P on the Cu site at the (101)[010] symmetric tilt grain boundary of θ-CuAl2, boundary loaded with 1.08 solute atoms per nm²
functional: RPBE
remark: not checked against measurements; a lower structure of the clean boundary exists; the solute's site lies off the boundary plane
segregation energy relative to the equivalent site in bulk CuAl2 (negative if bound), most stable site: 0.04 eV